Within mBEEF, Zr2Si (I4/mcm, tetragonal) (+1.6% biaxial strain in the (001) plane) is found to have a density of states within about 0.2 eV of the Fermi level of 0.446 states/eV per atom, an energy relative to the unstrained cell of 7.896 meV/atom and a mean in-plane stress, positive in tension of 4.199 GPa.
HfTaMo2C4 (Cmmm, orthorhombic) was studied in PBEsol, where its density of states within about 0.2 eV of the Fermi level equals 0.415 states/eV per atom, its shear modulus (Hill average) equals 204.1 GPa, its Young's modulus (Hill average) equals 505.9 GPa, its Poisson's ratio (Hill average) equals 0.239, its longitudinal speed of sound in a polycrystal equals 7.193 km/s and its transverse speed of sound in a polycrystal equals 4.210 km/s.
Within PBEsol, Ni2B (I4/mcm) (+2% biaxial strain in the (001) plane, other dimensions held) is found to have a density of states within about 0.2 eV of the Fermi level of 0.661 states/eV per atom, an energy relative to the unstrained cell of 13.74 meV/atom and a mean in-plane stress, positive in tension of 12.20 GPa.
Within HSE06, La6Cu3Ni (Amm2, orthorhombic) is found to have a density of states within about 0.2 eV of the Fermi level of 0.800 states/eV per atom.
D019 WIr3 was studied in r2SCAN+rVV10 (remark: doubtful), where its density of states within about 0.2 eV of the Fermi level equals 0.489 states/eV per atom.
Within rev-vdW-DF2, 2H-TaS2 (+1.5% biaxial strain in the (0001) plane) is found to have a density of states within about 0.2 eV of the Fermi level of 0.834 states/eV per atom, an energy relative to the unstrained cell of 7.233 meV/atom and a mean in-plane stress, positive in tension of 3.925 GPa.
MoN (P63/mmc, hexagonal) (-1.2% biaxial strain in the (10-10) plane) was studied in rMS-RPBEl, where its density of states within about 0.2 eV of the Fermi level equals 0.359 states/eV per atom, its energy relative to the unstrained cell equals 7.443 meV/atom and its mean in-plane stress, positive in tension equals -9.509 GPa.
Within HSE06, BaMnO2 (Cmcm, orthorhombic) is found to have a density of states within about 0.2 eV of the Fermi level of 0.147 states/eV per atom, a spin polarisation near the Fermi level of -18.30 % and a largest spin moment on one atom of 3.570 μB.
TiAuIn2 (P4/mmm) (-3.6% uniaxial strain along [001]) was studied in optB88-vdW, where its density of states within about 0.2 eV of the Fermi level equals 0.566 states/eV per atom, its mean Fermi velocity equals 4.032 10⁵ m/s, its energy relative to the unstrained cell equals 6.687 meV/atom and its uniaxial stress, positive in tension equals -2.709 GPa.
W8NbMo (P-1, triclinic) (-4.5% biaxial strain in the (001) plane, other dimensions held) was studied in HSE06 (remark: doubtful), where its density of states within about 0.2 eV of the Fermi level equals 0.344 states/eV per atom.
InB4N2As3 (R3m) was studied in HSE06, where its density of states within about 0.2 eV of the Fermi level equals 0.091 states/eV per atom.
Within HSE06, LaMo2B2N (I4/mmm) is found to have a density of states within about 0.2 eV of the Fermi level of 0.282 states/eV per atom.